Computed values

Formula & Symmetry & Theory & DOS near E$_{F}$ (about ±0.2 eV) [states/eV per atom] \\
\hline
Ni$_{2}$PtCu$_{4}$Al$_{3}$ & No. 156 & LAK & 0.373 \\